Q: What does r²SCAN ΔSCF on r²SCAN+rVV10 geometries give for an N atom (in C4H10N; bonded to H and C, and to Hf of the surface) of reacted SiH2(NHtBu)2 (split into C4H12NSi (on Hf and O) and C4H10N (on Hf)) on bare monoclinic-phase HfO₂ (1̄11) substrate (coverage 0.76 × 10¹⁴ cm⁻²) (remark: its lab check passed, but had no case like this; other products may be lower)?
A: The BE(N 1s) relative to E_vac of the surface prior to adsorption (single-line experimental calibration) is 402.14 eV.

Q: What does HSE06 on r²SCAN geometries give for an O atom (bonded to 1 In and 2 Zn; 3.12 Å from the defect) at interstitial H (charge +1; as a hydroxyl; nearest metals Zn at 2.5 Å, Zn at 2.5 Å, Zn at 2.5 Å, Zn at 2.6 Å and Zn at 2.7 Å) in non-crystalline In-Zn oxide of metal composition In:Zn = 1:5 (remark: such values missed their lab check; a learned potential made the glass)?
A: The nuclear quadrupole coupling constant C_Q of ¹⁷O is 5.30 MHz.

Q: What does PBE0-D3(BJ)//ωB97X-D3(BJ) give for the capture of a free electron by vapor-phase GeH₃(NCO) with dissociation to GeH₃⁻ + NCO (remark: not checked against measurements)?
A: The thermodynamic threshold energy at 0 K is 2.54 eV.

Q: What does optB88-vdW//rev-vdW-DF2 give for CH₃O* on Si-terminated tetragonal MoSi₂(112) (simulation cell of 1.24 nm² in the surface plane) (remark: not checked against measurements; the surface itself rearranges)?
A: The integral formation energy per adsorbate at 6.5 nm⁻² coverage, vs. CH₄(g), H₂O(g) and H₂(g) is -0.25 eV, the integral formation energy per adsorbate at 7.3 nm⁻² coverage, vs. CH₄(g), H₂O(g) and H₂(g) is -0.18 eV and the integral formation energy per adsorbate at 9.7 nm⁻² coverage, vs. CH₄(g), H₂O(g) and H₂(g) is 0.04 eV.